DFT results

MACE-MPA-0 (machine-learned potential) predicts that rhombohedral YCd2SbO6 [R3] has an elastic stiffness c44 of 62.10 GPa, a polycrystalline Poisson's ratio ν (Hill average) of 0.315, a longitudinal sound speed in the polycrystalline material of 5.806 km s⁻¹, a polycrystalline transverse sound velocity of 3.019 km s⁻¹ and a Debye temperature from elastic constants of 421.1 K.

DFT (PBEsol) gives monoclinic ordered HgS0.25Te0.25Se0.5 [Cm] a polycrystalline transverse sound velocity of 1.295 km s⁻¹ and a Debye temperature from elastic constants of 141.1 K.

WC gives moissanite-6H (SiC) (+2.4% biaxial strain in the (0001) plane) a computed Eg (direct) of 3.037 eV. When unstrained SiC (cubic, F-43m) is measured, the smallest direct gap is 6.0 eV (300 K).

evGW@r²SCAN predicts that orthorhombic aluminum indium nitride AlIn2N3 [Imm2] has a computed Eg (direct) of 1.617 eV.

DFT (PBEsol) gives Au3VSe4 [P-43m] a computed Eg (direct) of 0.784 eV.

r²SCAN+D3(BJ) predicts that trigonal Pt3SSe2Te3 [P3m1] (+3% uniaxial strain along [1-100]) has a cell volume per atom of 22.4 A^3/atom.

Stillinger-Weber (force field) predicts that rhombohedral ordered ZnS0.8Te0.2 [R3m] has a G_Hill of 34.87 GPa, a VRH Young's modulus of 94.29 GPa, an elastic stiffness c11 of 184.4 GPa, an elastic stiffness c12 of 95.13 GPa, an elastic stiffness c13 of 72.27 GPa and an elastic stiffness c33 of 130.9 GPa.

HSE06 hybrid DFT predicts that tetragonal barium magnesium platinum silicide BaMgPt2Si [I-4m2] has a cell volume per atom of 21.1 A^3/atom.

BEEF-vdW gives orthorhombic cesium potassium gold phosphide CsKAuP [Ama2] a cell volume per atom of 34.1 A^3/atom.

DFT (PBEsol) predicts that tetragonal ordered Sr0.25Ca0.75S [P4/mmm] (+0.75% uniaxial strain along [110]) has a computed Eg (direct) of 2.196 eV.

AM05 predicts that CdSnZn2Te4 [C2/m] has a DOS near EF (about ±0.2 eV) of 0.172 states/eV per atom.

r2SCAN meta-GGA gives tetragonal ordered Sc0.5In0.5N [P4/nmm] (+1.5% biaxial strain in the (001) plane) a cell volume per atom of 12.3 A^3/atom.

r2SCAN meta-GGA predicts that TiCoSi [P-62m] (+1.2% uniaxial strain along [11-20]) has a lattice parameter a of 5.979 Å, a c-axis lattice parameter of 3.689 Å, a mass density of 5.842 g/cm3, an average distance from each atom to its closest neighbor of 2.399 Å, a shortest Si nearest-neighbour distance of 2.310 Å and a longest Si bond length in the first coordination shell of 2.609 Å.

rVV10 gives orthorhombic ordered TlOCl0.5I0.5 [Pmm2] (+1.2% biaxial strain in the (001) plane) a computed band gap of 0.00 eV.

DFT (PBEsol) predicts that orthorhombic Rh-Au-Zn compound Rh2AuZn3 [Cmmm] (remark: without LO-TO splitting) has a maximum zone-center phonon frequency (no LO-TO splitting) of 228 cm⁻¹.

DFT-LDA predicts that α-ThSi2-type LaSi2 [I4_1/amd] has an E_form of -0.67 eV/atom. In experiments on it, the formation enthalpy is -44.4 kcal/mol (298 K).

HSE06 hybrid DFT gives orthorhombic Zr-Ta-Al compound ZrTa3Al2 [Fmm2] a DOS near EF (about ±0.2 eV) of 0.383 states/eV per atom.

DFT (PBEsol) predicts that Ta2WCN2 [Pm] has a lowest q = 0 optical phonon frequency ν_opt (minus sign if imaginary) of 133.7 cm⁻¹, a λep of 0.171 and an electron mean free path λ (300 K) of 19.99 nm.

HSE06+D3 gives InBrCl2 [P1] a computed Eg (direct) of 4.500 eV.

PET-OMat-S (machine-learned potential) predicts that tetragonal Si4C3Ge [I-42m] (+0.5% uniaxial strain along [110]) has an energy difference ΔE with respect to the unstrained lattice of 0.270 meV/atom and a σ_uniaxial (tensile > 0) of 1.413 GPa.

r2SCAN meta-GGA gives monoclinic cesium potassium tin oxide CsKSn2O3 [C2] a cell volume per atom of 24.0 A^3/atom.

PET-OMAD-S+D3(BJ) (machine-learned potential) predicts that monoclinic ordered ZnSiPSb0.5As0.5 [C2] has an E_form of -0.11 eV/atom.

r2SCAN meta-GGA predicts that rhombohedral Ta-W compound Ta2W3 [R-3m] (remark: without LO-TO splitting) has a maximum zone-center phonon frequency (no LO-TO splitting) of 203 cm⁻¹.

r²SCAN+D3(BJ)-ATM gives monoclinic NbAg3S2TeSe [Cm] (+2% biaxial strain in the (001) plane) an ε∞ (isotropic average) of 5.246 and a mean long-wavelength refractive index of 2.291.